Computed values

DFT-PBE predicts that InGa2As3 in Imm2 has a calculated density of 5.175 g cm⁻³, a mean nearest-neighbour distance of 2.517 Å, a lattice constant a of 4.164 Å, a cell length b of 12.50 Å, a unit-cell parameter c of 5.905 Å and an average distance from the As site to its 4 nearest neighbors of 2.555 Å.

In the lab, HFeO2 (goethite (α), Pnma) shows a density of 4.3 g/cm³. DFT-PBEsol predicts that HFeO2 in Cm has a calculated density of 4.091 g cm⁻³, a mean nearest-neighbour distance of 1.383 Å, a lattice constant a of 5.304 Å, a cell length b of 2.969 Å, a unit-cell parameter c of 4.872 Å and a β (conventional cell) of 109.9 °.

DFT-PBEsol predicts that Li2LuInO4 in I-4m2 has a calculated density of 6.796 g cm⁻³ and a lattice constant a of 4.352 Å.

Measurements on NaMgF3 (neighborite, Pnma) find a density of 3.058 g/cm³ (X-ray density). DFT-r2SCAN gives sodium magnesium trifluoride in Cmcm (started as Cmc21) a calculated density of 3.177 g cm⁻³, a mean nearest-neighbour distance of 2.043 Å, a lattice constant a of 2.987 Å, a cell length b of 9.966 Å, a unit-cell parameter c of 7.326 Å and a minimum Mg–neighbor distance d_min of 1.966 Å.

PBE+D3(BJ) predicts that ordered GaTe0.5Se0.5 in R3m has a calculated density of 5.296 g cm⁻³, a mean nearest-neighbour distance of 2.518 Å, a lattice constant a of 3.940 Å, a unit-cell parameter c of 24.21 Å and an average distance from the Ga site to its 4 nearest neighbors of 2.552 Å.

DFT-PBEsol predicts that ScYAl2N4 in P-42m has a calculated density of 3.872 g cm⁻³, a mean nearest-neighbour distance of 1.997 Å, a lattice constant a of 4.699 Å, a unit-cell parameter c of 4.737 Å and an average distance from the Y site to its 4 nearest neighbors of 2.194 Å.

DFT-PBE predicts that VTi3Si2Ge2 in Pmmm has a calculated density of 5.460 g cm⁻³, a mean nearest-neighbour distance of 2.587 Å, a lattice constant a of 3.591 Å, a cell length b of 4.466 Å, a unit-cell parameter c of 7.509 Å and an average distance from the V site to its 12 nearest neighbors of 2.780 Å.

In experiments on NiSi (B31 (MnP type), Pnma), the density is 5.86 g/cm³. DFT-PBEsol predicts that B20 nickel monosilicide in P2_13 has a calculated density of 6.456 g cm⁻³, a mean nearest-neighbour distance of 2.342 Å, a lattice constant a of 4.469 Å and an average distance from the Ni site to its 13 nearest neighbors of 2.560 Å.

DFT-PBEsol gives MnFe6Ni in P4/mmm a calculated density of 8.540 g cm⁻³, a mean nearest-neighbour distance of 2.418 Å, a lattice constant a of 3.961 Å, a unit-cell parameter c of 5.560 Å and an average distance from the Ni site to its 8 nearest neighbors of 2.424 Å.

DFT-PBEsol predicts that TaMoRuCo in Pmmm has a calculated density of 12.94 g cm⁻³, a mean nearest-neighbour distance of 2.661 Å, a lattice constant a of 3.675 Å, a cell length b of 3.849 Å, a unit-cell parameter c of 3.964 Å and an average distance from the Ta site to its 12 nearest neighbors of 2.709 Å.

DFT-r2SCAN predicts that TaNb5N6 in Cm has a calculated density of 9.294 g cm⁻³, a mean nearest-neighbour distance of 2.215 Å, a lattice constant a of 10.70 Å, a cell length b of 2.904 Å, a unit-cell parameter c of 8.715 Å and a β (conventional cell) of 105.8 °.

DFT-PBE gives Ag2HgO2 in I4/mmm a calculated density of 8.967 g cm⁻³, a mean nearest-neighbour distance of 2.213 Å, a lattice constant a of 3.356 Å, a unit-cell parameter c of 14.74 Å and an average distance from the Ag site to its 5 nearest neighbors of 2.487 Å.

rev-vdW-DF2 predicts that MgPbO2 in P4/nmm has a calculated density of 5.988 g cm⁻³, a mean nearest-neighbour distance of 2.167 Å, a lattice constant a of 3.997 Å, a unit-cell parameter c of 9.146 Å and an average distance from the Pb site to its 4 nearest neighbors of 2.335 Å.

DFT-PBEsol predicts that CaCo2ZrO6 in R32 has a calculated density of 5.963 g cm⁻³, a mean nearest-neighbour distance of 1.935 Å, a lattice constant a of 5.272 Å, a unit-cell parameter c of 11.98 Å and an average distance from the Zr site to its 3 nearest neighbors of 2.056 Å.

As measured, GaAs (F-43m) has a density of 5.31 g/cm³ (crystalline). DFT-PBEsol gives rock-salt GaAs in Fm-3m a calculated density of 6.443 g cm⁻³, a mean nearest-neighbour distance of 2.651 Å, a lattice constant a of 5.303 Å and an average distance from the Ga site to its 6 nearest neighbors of 2.651 Å.

DFT-PBEsol predicts that TiMo3N4 in C2/m has a calculated density of 8.391 g cm⁻³, a mean nearest-neighbour distance of 2.132 Å, a lattice constant a of 12.19 Å, a cell length b of 2.834 Å, a unit-cell parameter c of 4.894 Å and a β (conventional cell) of 113.5 °.

DFT-PBE gives ordered Hg0.5Cd0.5Te in P-4m2 a calculated density of 6.495 g cm⁻³, a mean nearest-neighbour distance of 2.863 Å, a lattice constant a of 4.688 Å, a unit-cell parameter c of 6.610 Å and an average distance from the Cd site to its 4 nearest neighbors of 2.859 Å.

DFT-PBEsol gives ordered AlP0.25As0.5Sb0.25 in Cm a calculated density of 3.590 g cm⁻³, a mean nearest-neighbour distance of 2.443 Å, a lattice constant a of 13.48 Å, a cell length b of 4.066 Å, a unit-cell parameter c of 7.037 Å and a β (conventional cell) of 100.1 °.

DFT-PBE gives Cs2NaLaF6 in Fm-3m a calculated density of 4.312 g cm⁻³, a mean nearest-neighbour distance of 2.534 Å, a lattice constant a of 9.414 Å and an average distance from the La site to its 6 nearest neighbors of 2.329 Å.

In the lab, VSe (P63/mmc) shows a = 3.59 Å (NiAs type). DFT-PBE predicts that vanadium(II) selenide in P6_3/mmc (remark: not the ground state) has a calculated density of 6.060 g cm⁻³, a mean nearest-neighbour distance of 2.613 Å, a lattice constant a of 3.761 Å, a unit-cell parameter c of 5.812 Å and an average distance from the Se site to its 6 nearest neighbors of 2.613 Å.

DFT-PBEsol gives indium orthotantalate in P-4m2 a calculated density of 8.928 g cm⁻³, a mean nearest-neighbour distance of 2.026 Å, a lattice constant a of 3.510 Å, a unit-cell parameter c of 5.432 Å and an average distance from the Ta site to its 4 nearest neighbors of 1.959 Å.

DFT-PBEsol predicts that GdAuSn in F-43m has a calculated density of 10.52 g cm⁻³, a mean nearest-neighbour distance of 2.894 Å, a lattice constant a of 6.684 Å and an average distance from the Gd site to its 4 nearest neighbors of 2.894 Å.

PBE+D3(BJ) gives ordered InTe0.25Se0.5S0.25 in P3m1 a calculated density of 5.382 g cm⁻³, a mean nearest-neighbour distance of 2.680 Å, a lattice constant a of 4.075 Å, a unit-cell parameter c of 16.67 Å and an average distance from the In site to its 4 nearest neighbors of 2.710 Å.

DFT-PBEsol gives CaSrZr2O6 in Amm2 a calculated density of 4.777 g cm⁻³, a mean nearest-neighbour distance of 2.104 Å, a lattice constant a of 8.197 Å, a cell length b of 5.785 Å, a unit-cell parameter c of 5.955 Å and an average distance from the Ca site to its 12 nearest neighbors of 2.914 Å.